Crystal	Symmetry	Functional	Result
perovskite NaMgH3	-	DFT-r2SCAN	density 1.52 g/cm³; energy above competing phases -16 meV/atom; cohesive energy 2.26 eV/atom
H6 K2 Li1 Sc1	Fm-3m, #225	DFT-PBE	volume 14.2 Å³ per atom
F2 Mn2 O1	I-42d, #122	r2SCAN+U	largest altermagnetic splitting 0.24 eV; mean altermagnetic splitting 0.043 eV; lead of the best altermagnetic order over the best other 9.9 meV per magnetic atom
Ca1 Mn2 N2	P-3m1, #164	DFT-r2SCAN	density 4.68 g/cm³; energy above competing phases 63 meV/atom; cohesive energy 4.36 eV/atom